| crystal | case | method | remark | minimum Co–Co distance within the cluster [Å] | shortest bond length to surface O [Å] | cluster net charge from Bader analysis [e] | Hirshfeld net spin population N↑ − N↓ of the cluster [Bohr magnetons] | binding energy of the cluster to the surface, relative to the free cluster in the same frozen geometry (positive if bound) [eV] |
|---|---|---|---|---|---|---|---|---|
| a 6-atom Co cluster on bare α-MoO3(010) | lowest flat-lying form | r2SCAN+rVV10 | an atom lies within the surface; the flat form isn't level | 2.42 | 1.80 | 4.90 | 8.1 | 13.65 |